Within HSE06 hybrid DFT, monoclinic K2SiS3 in #12 is found to have a formation energy of -1.23 eV/atom.
Fe3Rh4Si in I4/mmm was studied in r2SCAN meta-GGA, where its volume equals 13.2 Å³/atom.
Within r2SCAN meta-GGA, the (102) surface plane of tetragonal TbCoC in #131 is found to have a surface energy of 1.93 J/m2.
monoclinic BeGeAsP in #9 was studied in HSE06 hybrid DFT, where its formation energy equals -0.29 eV/atom.
Within r2SCAN meta-GGA, the (100) surface plane of orthorhombic perovskite BiInO3 in #33 is found to have an adsorption energy of whole H2 in r2SCAN of -0.08 eV.
Rb3KO2 in C2/m was studied in HSE06 hybrid DFT, where its calculated band gap equals 2.76 eV.
Within HSE06 hybrid DFT, trigonal Ca2Ga2O2Se3 in #164 is found to have a volume of 22.1 Å³/atom.
Within r²SCAN+rVV10, trigonal Ge2Te3 in #162 is found to have a formation energy of -0.03 eV/atom.
The (112) surface of Ba4Sb2O in I4mm was studied in r2SCAN meta-GGA, where its surface energy equals 0.55 J/m2.
Within r2SCAN meta-GGA, the (201) surface plane of orthorhombic CaPtGe in #62 is found to have a surface energy of 1.02 J/m2.
Within r2SCAN meta-GGA, monoclinic PdSbO4 in #14 (spin-paired calculation) is found to have a density of 6.94 g/cm³, a cohesive energy of 4.03 eV/atom and a states at Fermi level of 0.45 per eV per atom.
The (100) surface of NiZr4O3(PO4)(P2O7)3 in P1 was studied in r2SCAN meta-GGA, where its surface energy equals 0.79 J/m2.
cubic Zr4MoNi in #216 was studied in r2SCAN meta-GGA, where its formation energy equals -0.19 eV/atom.
Within r2SCAN meta-GGA, the (001) surface of Hf4PdAg in P4/mmm is found to have a work function of 4.21 eV.
Within r2SCAN meta-GGA, cubic Zr4Ir7Ge6 in #229 is found to have a volume of 16.1 Å³/atom.
Within the study of doping limits (r²SCAN, against HSE06's band edges), tetragonal Ag2ZnSiTe4 in #82 is found to have a n-type doping limit below the conduction-band bottom of 0.76 eV, a p-type doping limit above the valence-band top of -0.05 eV and a lower doping limit of -0.05 eV.
Within the study of adsorption in HSE06+D4 (starting from r²SCAN+rVV10's structures), the (001) surface plane of monoclinic ScSbSe3 in #11 is found to have an adsorption energy of O by HSE06+D4 of 2.09 eV.
monoclinic Ag3PbP7 in #11 was studied in r2SCAN meta-GGA, where its magnetic moment equals 0.00 μB/atom.
Within r²SCAN+rVV10, Na2Th3Te6 in C2/m is found to have a magnetic moment of 0.00 μB/atom.
CdIn2SiAs4 in I-42m was studied in HSE06+D3, where its calculated least direct gap equals 1.18 eV, its calculated band gap with spin-orbit coupling equals 1.09 eV, its density equals 5.54 g/cm³ and its energy above competing phases equals 5 meV/atom.
trigonal Cs3As2Br9 in #164 was studied in r²SCAN+rVV10, where its elongation of the equilibrium shape equals 1, its flatness of the equilibrium shape equals 1.28, its share of the equilibrium shape on its main form of face equals 41 %, its mean surface energy of the equilibrium shape equals 0.19 J/m² and its formation energy of a 5 nm particle equals -1.187 eV per atom.
Within r2SCAN meta-GGA, Ca2GaSbN4 in Pmn21 is found to have a depth of the self-trapped hole's level of 0.83 eV and a hole self-trapping energy of 0.30 eV.
The (151) surface plane of orthorhombic Nb5B6 in #65 was studied in r2SCAN meta-GGA, where its surface energy equals 3.07 J/m2.
The (100) surface plane of cubic ordered Hf0.25Zr0.75N in #221 (slab: large) was studied in RPBE, where its adsorption energy of H by RPBE equals -0.25 eV.